With rev-vdW-DF2, we obtain for Te (P4/mmm) a density of states within about 0.4 eV of the Fermi level of 0.599 states/eV per atom.
Calculations on Ni substituting for Cu in Be2Cu (Fd-3m) (1 in 8) with PBE yield a density of states within about 0.4 eV of the Fermi level of 0.184 states/eV per atom.
With PBE, we obtain for a neutral P-on-Co antisite in CoP3 (Im-3) (32-atom cell) (remark: doubtful) a density of states within about 0.4 eV of the Fermi level of 0.233 states/eV per atom.
Calculations on AsIn3Sb2 (Cmc2_1) with revPBE yield a density of states within about 0.4 eV of the Fermi level of 0.340 states/eV per atom.
Calculations on a neutral Si antisite on the W site (Si_W) in NbSi4W (C2/m) (supercell of 36 atoms) with r²SCAN yield a density of states within about 0.4 eV of the Fermi level of 0.221 states/eV per atom.
Calculations on hcp Al (P6_3/mmc) with PBEsol yield a density of states within about 0.4 eV of the Fermi level of 0.410 states/eV per atom.
With PBE, we obtain for B2ReTi2 (P4/mbm) a density of states within about 0.4 eV of the Fermi level of 0.296 states/eV per atom.
Calculations on P at the S position (P_S) (next to 1 Mo and 2 Ti) in Mo2S8TaTi (Pmm2) (1-in-32 replacement) with r²SCAN+D3(BJ) yield a density of states within about 0.4 eV of the Fermi level of 0.379 states/eV per atom.
With PBEsol, we obtain for Pb at the Al position (Pb_Al) (next to 9 Al and 5 Ru) in Al3Ru2 (I4/mmm) (1-in-15 replacement) a density of states within about 0.4 eV of the Fermi level of 0.313 states/eV per atom.
Calculations on a neutral Rh antisite on the Ru site (Rh_Ru) in Al2RhRu (P4/mmm) (supercell of 32 atoms) with PBEsol yield a density of states within about 0.4 eV of the Fermi level of 0.362 states/eV per atom.
With PBEsol, we obtain for Pt at the Ni position (Pt_Ni) (next to 2 Co, 9 Fe and 3 Ni) in CoFe3Ni2 (P3m1) (8.33% Pt substitution) a density of states within about 0.4 eV of the Fermi level of 0.959 states/eV per atom, a spin polarisation near the Fermi level of -47.43 %, a net spin moment of the cell of 64.42 μB and a largest spin moment on one atom of 2.653 μB.
Calculations on NiCuSb2 (P-3m1) with r²SCAN yield a density of states within about 0.4 eV of the Fermi level of 0.375 states/eV per atom.
With PBEsol, we obtain for a neutral Ta monovacancy (V_Ta) in HfSi2Ta (R-3m) (supercell of 28 atoms) a density of states within about 0.4 eV of the Fermi level of 0.511 states/eV per atom.
With LDA, we obtain for N at the C position (N_C) in C2HfTa (R-3m) (7.14% N substitution) a density of states within about 0.4 eV of the Fermi level of 0.270 states/eV per atom.
With r²SCAN+rVV10, we obtain for a neutral Ni antisite on the Zr site (Ni_Zr) in AuBe5-type Ni5Zr (supercell of 24 atoms) (remark: doubtful) a density of states within about 0.4 eV of the Fermi level of 1.027 states/eV per atom and a spin polarisation near the Fermi level of -57.32 %.
Calculations on Ge at the Si position (Ge_Si) (12-fold site) in C49-Si2Ti (12.5% Ge substitution) with PBE yield a density of states within about 0.4 eV of the Fermi level of 0.286 states/eV per atom.
Calculations on a neutral Zn vacancy in Ag6ZnIn (P4/mmm) (32-atom cell) with PBE yield a density of states within about 0.4 eV of the Fermi level of 0.311 states/eV per atom.
With PBEsol, we obtain for Ir a density of states within about 0.4 eV of the Fermi level of 0.990 states/eV per atom.
Calculations on B at the C position (B_C) in cubic CTi2 (25% B substitution) with PBE yield a density of states within about 0.4 eV of the Fermi level of 0.623 states/eV per atom.
With TPSS, we obtain for Ga3In3Se5Te (Pm) a density of states within about 0.4 eV of the Fermi level of 0.387 states/eV per atom.
Calculations on Hf3SSe7Ta (Cm) with PBE yield a density of states within about 0.4 eV of the Fermi level of 0.289 states/eV per atom.
Calculations on a neutral Mg monovacancy (V_Mg) in Li11Mg (P-6m2) (supercell of 48 atoms) with PBEsol yield a density of states within about 0.4 eV of the Fermi level of 0.463 states/eV per atom.
With PBEsol, we obtain for Fe3Ni3Pt2 (P-4m2) a density of states within about 0.4 eV of the Fermi level of 0.984 states/eV per atom, a spin polarisation near the Fermi level of -49.32 % and a largest spin moment on one atom of 2.847 μB.
Calculations on B at the C position (B_C) in MAX-phase CGaMo2 (doped with 12.5% boron, biaxially strained by -0.75% in the ordered crystal's own (0001) plane) with PBE yield a density of states within about 0.4 eV of the Fermi level of 0.559 states/eV per atom.